Calculated properties

compound & case & functional & remark & Ru 3d5/2 binding energy shift relative to the substrate peak [eV] \\
\hline
pristine RuAl (110) facet & surface Ru atom (bonded to 6 Al and 4 Ru, and to Cl of the adsorbate; 0.1 Å above the adsorbate-free surface's top heavy atom; one of 2 alike) beside reacted AlCl3 (split into AlCl2 (on Ru) and Cl (on Al and Ru)), coverage 1.00 per nm² & PBEsol ΔSCF on r2SCAN+rVV10 geometries & its lab check passed, but had no case like this; other products may be lower & -0.03 \\